Within HSE06-D3(BJ)//r²SCAN+rVV10, the reaction ZrCp(NMe2)3 → Zr(C5H5)(NMe2)2* + NMe2* (dissociative adsorption) on bare β-Si3N4(0001) (lateral cell size 1.50 nm²) is found to have a computed gap of the thin slab with its surface states (before the step) of 3.77 eV, a highest occupied level of the slab (before the step, relative to vacuum) of -6.76 eV, a lowest unoccupied level of the slab (before the step, relative to vacuum) of -2.99 eV, a computed gap of the thin slab with its surface states (at the transition state) of 2.00 eV and a computed gap of the thin slab with its surface states (with the products adsorbed) of 2.47 eV.
An O atom (bonded to 1 Ga and 3 Zn; 3.08 Å from the defect) at an O vacancy (charge 0; the missing O was bonded to 4 Zn; nearest metals Zn at 1.5 Å, Zn at 1.8 Å, Zn at 1.9 Å, Zn at 2.5 Å and Zn at 3.3 Å) in amorphous oxide of Ga and Zn in the atomic ratio 1:5 was studied in HSE06 on r²SCAN geometries (remark: such values missed their lab check; a learned potential made the glass), where its quadrupole coupling C_Q of ¹⁷O equals -3.20 MHz.
A Ti(Hf)-B(Si) pair in zircon-type HfSiO4 (charge 0, spin 1/2, about Cs symmetry, nucleus: O with 1 Si at 1.62 Å, 1 Hf at 2.09 Å and 1 Ti at 2.26 Å, 2.67 Å from the atom with the most spin, mean of 2 alike) was studied in r²SCAN on HSE06 geometries (remark: a lower, rearranged state exists; in a test radical the isotropic part was over 25% off the all-electron value), where its isotropic ¹⁷O hyperfine coupling a equals -4.86 MHz and its axial ¹⁷O hyperfine coupling b (A∥ = a + 2b) equals -4.06 MHz.
Within rev-vdW-DF2//r²SCAN+rVV10, the Nb(110) surface carrying 13.0 adsorbed hydrogen atoms per nm², with no termination before adsorption (A = 0.92 nm² per surface cell) (remark: r2SCAN+rVV10 missed its lab check on level shifts) is found to have a work function of 4.66 eV and a change in work function from the unmodified surface of -0.06 eV.
SiCl4(ads) on (Co,Si)-terminated CoSi(100) with CO(ads) already present at 3.4 nm⁻² (lateral cell area: 1.17 nm²) was studied in r²SCAN+rVV10//rev-vdW-DF2 (remark: the same calculation in rev-vdW-DF2 missed its lab check on clean surfaces; the slab's lower magnetic state isn't used), where its adsorption energy (negative if bound) equals -0.94 eV and its change in adsorption energy from the clean surface (positive if weaker) equals -0.20 eV.
Within B3LYP-D4/C-PCM, the aqueous cleavage of the Ge-Ge bond of Ge(GeH3)(OH)2-GeH3 (a cluster model of germanium) by HF2⁻ (1 further explicit water, etchant at 1 mol/L, associative path) (remark: this method missed its lab check; with so few waters the barrier may be far off; ωB97M-V's barriers for Ge and SiGe are far above those from measured etch rates) is found to have a Gibbs energy rise at 25 °C (between the two points that set ωB97M-V's barrier) of 122.5 kJ/mol.
Within harmonic transition-state theory on r²SCAN+rVV10//rev-vdW-DF2, the reaction Rh(EtCp)(cod)* → Rh(cod)* + (EtCp)* on Rh(111) precovered with 5.7 NH per nm² (1.57 nm² cell, cod: 1,5-cyclooctadiene) (remark: the same calculation in rev-vdW-DF2 missed its lab check on clean surfaces' barriers; any barrier to entering the layer is left out; the saddle is mainly another motion than the bond's breaking; the slab's lower magnetic state isn't used; may be too fast, as any rise to the separated fragments isn't counted) is found to have a log10 of the reaction probability per collision from the gas (300 °C, if the layer doesn't block it) of -2.9.
The B step edge (close-packed, triangular microfacet) on the (111) face of Co (space group Fm-3m) (stepped (775) face without reconstruction, monolayer steps, 13.4 Å terrace width, mean of the 9-coordinate Co atoms counting bonds up to 2.94 Å) was studied in PBEsol, where its outward displacement from the bulk site (normal to the vicinal surface) equals -0.04 Å, its mean change in its bond lengths from the bulk equals -0.9 %, its centre of its occupied d states (relative to the Fermi level) equals -2.07 eV and its atomic magnetic moment equals 1.71 μB.
Within r²SCAN on HSE06 geometries, a Vac(Ga)-In(Ga) pair in hexagonal GaN (charge -1, spin 1, about Cs symmetry, nucleus: N with 3 Ga at 1.92 to 1.93 Å, with the most spin, mean of 2 alike) is found to have a quadrupole coupling eQVzz/h of ¹⁴N of 3.50 MHz and a net spin on the atom (in its Voronoi cell) of 0.776 electrons.
Within ωB97M-V//r²SCAN+rVV10, the reaction Ga* + 3 F* + SiH4(g) → Ga vacancy + GaHF2(g) + SiH3F(g) at a top Ga atom (originally bonded to 5 F) on GaF3(01-12) surface at its five-coordinated site (A = 2.01 nm² per surface cell) (remark: r2SCAN+rVV10 missed its lab check on which materials etch) is found to have an overall reaction energy per atom removed of 3.66 eV.
Within TASK, a Ga vacancy with added H near the interface of Al2SiO5 on GaN(0001) (3.5 Å into the GaN from interface 1, the Ga face, (0001), of GaN against Al2SiO5) (remark: one site in one model; the same calculation in HSE06 missed its lab check) is found to have a transition level above valence band of GaN (-1/-2) of 1.40 eV.
A Si(Hf)-C(O) pair in ferroelectric orthorhombic HfO2 (charge -1, spin 1/2, on the O site with 4 Hf at a mean 2.18 Å, about C1 symmetry, nucleus: O with 4 Hf at 2.11 to 2.29 Å, 2.75 Å from the atom with the most spin) was studied in PBEsol on HSE06 geometries (remark: this charge is never the stable one; the electron may be partly the host's own), where its isotropic ¹⁷O hyperfine coupling a equals -10.4 MHz, its axial ¹⁷O hyperfine coupling b (A∥ = a + 2b) equals -4.86 MHz and its net spin on the atom (in its Voronoi cell) equals 0.037 electrons.
diffusion of the interstitial F along the coincidence interface of Al-terminated θ-CuAl2(001) with O-terminated α-quartz SiO2(0001) (coincidence-site match of 3:5 surface cells, θ = 15°, SiO2 strain 3.5%, -0.4%) was studied in RPBE (remark: the same calculation in r2SCAN missed its lab check; an idealized interface), where its segregation energy from the same defect in bulk CuAl2 (negative if bound) equals -1.80 eV.
Within harmonic transition-state theory on RPBE//rev-vdW-DF2, Ir(CH2CHCH2)* → Ir(CH2CCH2)* + H* on Ir(111) precovered with 5.8 N/nm² (lateral cell area: 1.03 nm²) (remark: the barrier may be too low, as DFT didn't follow the whole path; DFT didn't follow the whole path) is found to have a log10 of the forward rate constant in s⁻¹ (200 °C) of 0.7, a log10 of the forward rate constant in s⁻¹ (300 °C) of 3.0, a log10 of the forward rate constant in s⁻¹ (400 °C) of 4.7 and a log10 of the backward rate constant in s⁻¹ (300 °C, per site at unit coverages) of 9.5.
A B(N)-Al(B) pair in h-BN (at the measured lattice, charge -1, spin 1/2, about Cs symmetry, nucleus: N with 3 B at 1.43 to 1.47 Å, 2.51 Å from the atom with the most spin, mean of 2 alike) was studied in PBEsol on HSE06 geometries, where its isotropic ¹⁴N hyperfine coupling a equals 9.30 MHz, its axial ¹⁴N hyperfine coupling b (A∥ = a + 2b) equals 1.84 MHz, its quadrupole coupling eQVzz/h of ¹⁴N equals 0.56 MHz and its net spin on the atom (in its Voronoi cell) equals 0.035 electrons.
An ordered substitutional alloy with Mg occupying 1/16 of the Ru sites in Ru (space group P63/mmc) (charge-neutral Ru15Mg cell with P-6m2 symmetry, under [0001] uniaxial tensile stress, remaining stresses zero) was studied in r2SCAN (remark: run without spin, though a magnetic state lies lower at the highest stress), where its true tensile stress (at 1% tensile strain) equals 4.64 GPa, its true tensile stress (at 2.5% tensile strain) equals 11.0 GPa, its true tensile stress (at 5% tensile strain) equals 20.1 GPa, its true tensile stress (at 7.5% tensile strain) equals 26.2 GPa, its true tensile stress (at 10% tensile strain) equals 29.7 GPa and its true tensile stress (at 12.5% tensile strain) equals 30.8 GPa.
Within rev-vdW-DF2, the band of the O-H stretch of hydrogen-bonded OH bonded to Si (the lower in wavenumber of 2 such; one mode per cell) at the reacting site after the step O-H* + O-Ru(C5H5)* → (O)2Ru* + CpH (earlier: RuCp2 binds at O-H and loses Cp as CpH) on amorphous SiO2 with a surface OH density of 4.1 nm⁻² (A_cell = 1.5 nm²) (remark: not checked against measurements; one small patch, and a learned potential made the glass; the product may have lower forms) is found to have an infrared intensity (per cell, field normal to the surface) of 0.7 km/mol.
Within ωB97M-V/SMD//B3LYP-D4, Si–N bond scission by NH4⁺/HF2⁻ in water for the Si(NH2)(OH)2-N(SiH3)2 cluster model of silicon nitride (3 extra explicit H2O, [preassociated etchant] = 1 M, associative mechanism) (remark: this method missed its lab check; probably overstates the barrier, as another protonated group would leave first; ωB97M-V's Si-N barriers are far below those from measured etch rates) is found to have a Gibbs energy barrier at 25 °C (largest rise from the reactants or any minimum reached first) of 33.9 kJ/mol and a log10 of the Eyring rate per bond in s⁻¹ (25 °C, 1 mol/L of preassociated etchant) of 6.9.
An O atom (bonded to 2 Ga and 1 Zn; 3.00 Å from the defect) at an O vacancy (charge 0; the missing O was bonded to 3 Ga; nearest metals Ga at 2.2 Å, Ga at 2.3 Å, Ga at 2.3 Å, Zn at 2.8 Å and Ga at 3.1 Å) in a-InGaZnO (In:Ga:Zn = 1:4:1) was studied in HSE06 on r²SCAN geometries (remark: such values missed their lab check; a learned potential made the glass; includes a lasting rearrangement of the glass), where its quadrupole coupling C_Q of ¹⁷O equals 5.23 MHz.
Within rev-vdW-DF2, Ti(N(CH3)2)3Cp adsorbed on Si-terminated C54-TiSi2(111) precovered with 3.3 N(CH3)2 per nm² (lateral cell area: 1.82 nm²) (remark: this method missed its lab check on clean surfaces; it binds differently on the clean surface) is found to have a change in adsorption energy from the clean surface (positive if weaker) of 0.54 eV.
gaseous Zr(vinyl)(OMe)3 (name: trimethoxo(vinyl)zirconium) was studied in G0W0@ωB97X-D3(BJ)//ωB97X-D3(BJ) (remark: not checked against measurements), where its binding energy of occupied level 1 (counted from the highest, with levels of like energy grouped) equals 9.3 eV, its binding energy of occupied level 2 (counted from the highest, with levels of like energy grouped) equals 9.5 eV, its binding energy of occupied level 3 (counted from the highest, with levels of like energy grouped) equals 10.2 eV, its binding energy of occupied level 4 (counted from the highest, with levels of like energy grouped) equals 10.6 eV, its binding energy of occupied level 5 (counted from the highest, with levels of like energy grouped) equals 11.2 eV and its binding energy of occupied level 6 (counted from the highest, with levels of like energy grouped) equals 13.1 eV.
Within r²SCAN+rVV10, an unsupported 8-cation-layer Hf0.5Zr0.5O2 (011) slab cleaved from the monoclinic P21/c phase (alternating Hf and Zr planes, 1 HF adsorbed per 38 Å² cell on each surface) (remark: not checked against measurements; sensitive to the arrangement of H) is found to have a spacing between cation layers 7 and 8 (counted from the face with the higher vacuum level) of 1.414 Å.
N(O) in bixbyite In2O3 (space group Ia-3) (net spin moment: 0 μB for charge +5, 1 μB for charge +4) was studied in DD-r²SCAN (remark: it has rearranged away from the named sites; an unsure charge correction; the same atoms are lower as another defect; such barriers missed their lab check, and real ones can be far lower), where its Marcus capture barrier (electron capture at charge +5) equals 0.42 eV.
a T-phase (P4mm) BaTiO3 (001) layer between two grounded Pt (001) contacts (17 cation planes, TiO2-terminated, fcc Pt strained to the film, abrupt single-domain model, Al in place of all the outermost cations at the top interface, polarized toward the top interface) was studied in r²SCAN+rVV10 (remark: not checked against measurements), where its out-of-plane strain in the film's middle (relative to the bulk at the same in-plane lattice) equals -0.5 % and its mean out-of-plane polar cation-anion offset in the bulk equals 0.14 Å.